Simulation summary

orthorhombic potassium metaaluminate, (001)-plane biaxial strain: +0.8%
functional: DFT (LDA)
remark: doubtful
reciprocal of the direction-averaged inverse hole effective mass: 3.389 m_e

BaC2 (C2/m)
functional: MS2
reciprocal of the direction-averaged inverse hole effective mass: 7.483 m_e

C38H52N2Te2 (No. 2)
functional: r2SCAN+D3(BJ)
reciprocal of the direction-averaged inverse hole effective mass: 2.182 m_e

AgGdS2 (No. 166)
functional: PBEsol+SOC
reciprocal of the direction-averaged inverse hole effective mass: 0.292 m_e
maximum local spin moment: 6.701 Bohr magnetons
max. abs. orbital moment on a single atom: 0.046 Bohr magnetons

SnAlTe3 (No. 162)
functional: rMS-RPBEl
reciprocal of the direction-averaged inverse hole effective mass: 0.523 m_e

AsOF (No. 4), (010)-plane biaxial strain: -1%
functional: PBEsol+D3(BJ)
reciprocal of the direction-averaged inverse hole effective mass: 1.776 m_e

C3H7NO2 (No. 2)
functional: DFT (LDA)
remark: doubtful
reciprocal of the direction-averaged inverse hole effective mass: 4.449 m_e

AgC2N3 (silver(I) dicyanamide) (No. 62)
functional: DFT-PBEsol
remark: doubtful
reciprocal of the direction-averaged inverse hole effective mass: 1.206 m_e